Computed values

YSc3Al4Ge4 (Cm)
functional: r2SCAN
mean interatomic distance between scandium and its 9 nearest neighbouring atoms: 2.957 Å
mean interatomic distance between yttrium and its 9 nearest neighbouring atoms: 3.008 Å